[DFT-PBEsol] Sr2In2O2S3 (space group C2/m, No. 12) (remark: doubtful): hole conductivity effective mass (directional harmonic mean) = 1.654 mₑ
[DFT-HSE06] Sc3UCo6Ge2 (space group P3m1, No. 156), +1% biaxial strain in the (0001) plane: calculated band gap Eg = 0.00 eV
[DFT-PBEsol] Ba4Zr4O11 (space group Amm2, No. 38): formation enthalpy = -3.25 eV atom⁻¹
[rVV10] C10H14O4Pt (space group P-1, No. 2), at 1.5 GPa: minimum optical phonon frequency ω_min at the Γ point (imaginary modes negative) = 67.46 cm-1